| Formula | Case | Functional | Remark | E_vac − E_CBM(bulk) averaged over both faces [eV] |
|---|---|---|---|---|
| M-phase (P21/c) Hf0.5Zr0.5O2 (-101) film with 8 layers of metal ions and vacuum on both sides | alternating planes of hafnium and zirconium, oxygen atoms added as peroxide, 3 on each face per 35 Å² cell | one-shot HSE06 on r2SCAN+rVV10 orbitals and geometries | not checked against measurements; the k-mesh can miss a band edge | 3.75 |
| slab model of the antipolar orthorhombic Pbca HfO2 (100) surface (free-standing, 6 cation layers) | H2O adsorbed on both surfaces at 3 per 26 Å² each, indexed to lattice parameters 10.0, 5.2 and 5.0 Å | r2SCAN+rVV10 | not checked against measurements; some molecules are loosely bound and turn easily; sensitive to the arrangement of H; the k-mesh can miss a band edge | 2.97 |